Simulation summary

Q: What does r²SCAN give for Ir2VGa (I4/mmm)?
A: The Drude plasma frequency is 3.75 eV, the v_F,rms is 3.53 ×10⁵ m/s, the resistivity–mean free path product (ρλ) is 15.3 ×10⁻¹⁶ Ω m², the minimum unscreened plasma frequency is 2.64 eV, the max. plasma freq. is 5.31 eV and the best-axis ρλ is 8.68 ×10⁻¹⁶ Ω m².

Q: What does r2SCAN+rVV10 give for La4Cu3Bi8 (P-4m2)?
A: The occupied Bi 6s band centre relative to E_F is -10.82 eV, the number of electrons in occupied 6p states per Bi atom is 3.4 and the occupied Bi 6p band centre relative to E_F is -2.42 eV.

Task: estimate the r²SCAN result for Zn2GaAl5 (Cmcm).
Answer: density of states at the Fermi level 0.33 per eV per atom

Q: What does r²SCAN give for PtSe (P42/m)?
A: The average Pt Bader charge is 0.06 e and the average Se Bader charge is -0.06 e.

Task: estimate the r²SCAN result for Hf2Fe3Ir (R-3m).
Answer: computed band-gap energy 0.00 eV

Q: What does r²SCAN give for LaMnNiGe2 (I-4m2) (remark: metallic, and in good metals electrons carry most of the heat)?
A: The bulk/shear modulus ratio is 1.91, the longitudinal sound velocity v_L is 4.86 km/s, the transverse elastic wave velocity v_t is 2.70 km/s, the average speed of sound is 3.01 km/s, the Debye temperature is 339 K and the minimum lattice thermal conductivity κ_min is 0.82 W/m-K.

Task: estimate the r2SCAN+U result for Ra2CuHgO4 (P4/mmm).
Answer: shortest Hg–O distance 1.97 Å, shortest Cu–O distance 1.98 Å and shortest Ra–O distance 2.79 Å

Q: What does r2SCAN+rVV10 give for C11H4Cl2F3N5O3S4 (P-1)?
A: The mean C Bader volume is 7.6 Å3, the mean H Bader volume is 5.7 Å3, the mean O Bader volume is 17.7 Å3, the mean N Bader volume is 14.4 Å3, the mean S Bader volume is 17.9 Å3 and the mean Cl Bader volume is 27.3 Å3.

Task: estimate the r2SCAN shifted to the HSE06 gap result for Y2MoO6 (P42/mnm).
Answer: ordinary refractive index at 589 nm 2.30 and refractive index at 589 nm for light polarized along c 2.35

Q: What does r2SCAN+rVV10 give for RbK2AgO (P4/mmm)?
A: The m_e* in the ab plane is 0.50 m_0 and the electron effective mass along the c axis is 0.27 m_0.

Q: What does r²SCAN give for CuAu2 (C2/m)?
A: The average Cu Bader charge is 0.33 e and the average Au Bader charge is -0.16 e.

Task: estimate the r2SCAN+rVV10 result for HgInGaSe4 (I-4).
Answer: electric field gradient V_zz at In 2.39 ×10²¹ V/m², indium electric field gradient (EFG) asymmetry parameter 0.00, magnitude of e²qQ/h at the In site 44.7 MHz, In NQR frequency ν_NQR (highest line) 7.45 MHz, electric field gradient V_zz at Ga -1.37 ×10²¹ V/m² and gallium electric field gradient (EFG) asymmetry parameter 0.00